{"compound": "orthorhombic Sr2Si", "space_group": "Pnma", "system": "temperature: 900, carriers: electrons, doping: 19", "method": "r2SCAN", "second-best-axis μ_n at 900 K computed with AMSET [cm² V⁻¹ s⁻¹]": 14, "Fröhlich scattering fraction for electrons in the impurity-free crystal at 900 K [%]": 96, "polar optical phonon scattering rate of electrons in the pure crystal at 900 K [per ps]": 167.9, "AMSET-calculated mobility at 900 K for an electron concentration of 10¹⁹ cm⁻³ [cm² V⁻¹ s⁻¹]": 23, "n-type electrical conductivity from AMSET at a carrier density of 10¹⁹ cm⁻³ and T = 900 K [S/cm]": 37, "AMSET-calculated best-axis power factor (PF) at 900 K, maximized over electron concentration [μW/(cm K²)]": 11.6}
{"compound": "Mg₄CdSe₅", "space_group": "P3m1", "system": "temperature: 900, carriers: electrons, doping: 19", "method": "r2SCAN", "second-best-axis μ_n at 900 K computed with AMSET [cm² V⁻¹ s⁻¹]": 32, "Fröhlich scattering fraction for electrons in the impurity-free crystal at 900 K [%]": 95, "polar optical phonon scattering rate of electrons in the pure crystal at 900 K [per ps]": 239.1, "AMSET-calculated mobility at 900 K for an electron concentration of 10¹⁹ cm⁻³ [cm² V⁻¹ s⁻¹]": 19, "n-type electrical conductivity from AMSET at a carrier density of 10¹⁹ cm⁻³ and T = 900 K [S/cm]": 30, "AMSET-calculated best-axis power factor (PF) at 900 K, maximized over electron concentration [μW/(cm K²)]": 2.8}
{"compound": "ScSb₃Te₆", "space_group": "R-3m", "system": "temperature: 900, carriers: electrons, doping: 19", "method": "r2SCAN", "second-best-axis μ_n at 900 K computed with AMSET [cm² V⁻¹ s⁻¹]": 15, "Fröhlich scattering fraction for electrons in the impurity-free crystal at 900 K [%]": 97, "polar optical phonon scattering rate of electrons in the pure crystal at 900 K [per ps]": 185.1, "AMSET-calculated mobility at 900 K for an electron concentration of 10¹⁹ cm⁻³ [cm² V⁻¹ s⁻¹]": 10, "n-type electrical conductivity from AMSET at a carrier density of 10¹⁹ cm⁻³ and T = 900 K [S/cm]": 16, "AMSET-calculated best-axis power factor (PF) at 900 K, maximized over electron concentration [μW/(cm K²)]": 24.0}